Simulation summary

With r2SCAN+rVV10, we obtain for CsCe2CuS4 [Cmcm] an E(VB) − E(VB−1) in the spin channel of the valence-band maximum of 0.00 eV and an E_VBM − E_VBM(opposite spin) of 0.02 eV.

With r2SCAN+U, we obtain for Co2O(CO3)2 [C2] an E(VB) − E(VB−1) in the spin channel of the valence-band maximum of 0.04 eV.

With r2SCAN+U, we obtain for La2ZnMoO6 [P-1] an E(VB) − E(VB−1) in the spin channel of the valence-band maximum of 0.01 eV.

Calculations on TlFeF6 [P-31c] with r2SCAN+U yield an E(VB) − E(VB−1) in the spin channel of the valence-band maximum of 0.01 eV.

With r2SCAN, we obtain for RbNaRu2O8 [P2/c] an E(VB) − E(VB−1) in the spin channel of the valence-band maximum of 0.00 eV.

With r2SCAN+rVV10, we obtain for NbSeS [R3m] an E(VB) − E(VB−1) in the spin channel of the valence-band maximum of 0.18 eV.

Calculations on TlPd(SO4)2 [P-1] with r2SCAN yield an E(VB) − E(VB−1) in the spin channel of the valence-band maximum of 0.39 eV.

Calculations on Mg2PuN3 [Pnma] with r2SCAN yield an E(VB) − E(VB−1) in the spin channel of the valence-band maximum of 0.04 eV.

With r2SCAN+U, we obtain for Tl2AgUBr8 [P2/m] an E(VB) − E(VB−1) in the spin channel of the valence-band maximum of 0.07 eV.

With r2SCAN+U, we obtain for Mn3Cr2Nb(PO4)6 [P1] an E(VB) − E(VB−1) in the spin channel of the valence-band maximum of 0.03 eV.

With r2SCAN+U, we obtain for KFe(SO5)(SO4) [P21/m] an E(VB) − E(VB−1) in the spin channel of the valence-band maximum of 0.14 eV.

Calculations on C12H40As2Mn3N8S8 [P-1] with r2SCAN+rVV10 yield an E(VB) − E(VB−1) in the spin channel of the valence-band maximum of 0.12 eV.

With r2SCAN+U, we obtain for Cu2AlCrO4 [P-3m1] an E(VB) − E(VB−1) in the spin channel of the valence-band maximum of 0.00 eV.

Calculations on FeScIn2O6 [R3] with r2SCAN+U yield an E(VB) − E(VB−1) in the spin channel of the valence-band maximum of 0.02 eV.

Calculations on Ba2LaNpS6 [P21/c] with r2SCAN+rVV10 yield an E(VB) − E(VB−1) in the spin channel of the valence-band maximum of 0.02 eV.

With r2SCAN, we obtain for PdHfF6 [Fm-3m] an E(VB) − E(VB−1) in the spin channel of the valence-band maximum of 0.00 eV.

Calculations on Ba2Y2Mn4O11 [Cmmm] with r2SCAN+U yield an E(VB) − E(VB−1) in the spin channel of the valence-band maximum of 0.00 eV.

Calculations on SrGd2Co2O7 [P21] with r2SCAN+U yield an E(VB) − E(VB−1) in the spin channel of the valence-band maximum of 0.22 eV.

Calculations on Ra2ScOsO6 [Fm-3m] with r2SCAN yield an E(VB) − E(VB−1) in the spin channel of the valence-band maximum of 0.32 eV.

With r2SCAN+U, we obtain for TlW2MoO8 [P-3m1] an E(VB) − E(VB−1) in the spin channel of the valence-band maximum of 0.13 eV.

Calculations on CaCu(SeO3)2 [C2/c] with r2SCAN yield an E(VB) − E(VB−1) in the spin channel of the valence-band maximum of 0.00 eV.

With r2SCAN+rVV10, we obtain for Tl3U2NpS6 [C2/m] an E(VB) − E(VB−1) in the spin channel of the valence-band maximum of 0.05 eV.

Calculations on CaLa2Cu2O6 [I4/mmm] with r2SCAN yield an E(VB) − E(VB−1) in the spin channel of the valence-band maximum of 0.00 eV.

Calculations on TlZnRuCl6 [P312] with r2SCAN+rVV10 yield an E(VB) − E(VB−1) in the spin channel of the valence-band maximum of 0.03 eV.